Simulation summary

Formula  System  Theory  Remark  Ti-O bond length (min) [Å]  Longest Ti–O bond [Å]  Bonded Ti–H distance [Å]
hydroxylated anatase TiO2(001), with 4.7 terminal OH per nm²  surface Ti atom (bonded to 5 O and H; 1.7 Å below the adsorbate-free surface's top heavy atom) beside intact adsorbed trisilylamine, coverage 0.78 per nm²  r2SCAN+rVV10  the real surface's full reconstruction is left out  1.89  1.95  1.93